First-principles data

At the r2SCAN+rVV10 fit to orders, Monte Carlo level, CsMn₂AsPo (I4mm, no. 107) (transition: Néel) shows a Néel temperature TN from a fit to the energies of magnetic orderings of 504 K.

At the G₀W₀@r2SCAN, before the exciton level, TlLaSe₂ (R3̄m, no. 166) shows a calculated fundamental gap from G0W0 without electron–hole interaction of 2.41 eV.